Calculated properties

With r2SCAN, we obtain for the neutral point defect V<sub>Cl</sub> (site 1 of 2) in Rb<sub>2</sub>PdCl<sub>3</sub>I (Amm2, orthorhombic) (28-atom supercell) a mean outward shift of the defect site's first shell of neighbours of 0.242 Å and a largest shift of a host atom of 0.354 Å.
Calculations on the (110) Zr<sub>5</sub>Zn surface (P4/mmm, tetragonal) (t<sub>film</sub> = 8.9 Å) with HSEsol yield a computed band gap of 0.0 eV.
With LDA+U, we obtain for the (010) GdRu<sub>2</sub>B<sub>2</sub> surface (Fddd, orthorhombic) (t<sub>film</sub> = 8.9 Å) a density of states within about 0.2 eV of the Fermi level of 0.580 states/eV per atom, a spin polarisation near the Fermi level of 8.00 % and a largest spin moment on one atom of 6.928 μB.
Calculations on the (11-20) SrIrCuZn surface (R3m, rhombohedral) (t<sub>film</sub> = 8.6 Å) with r2SCAN yield a density of states within about 0.2 eV of the Fermi level of 0.460 states/eV per atom.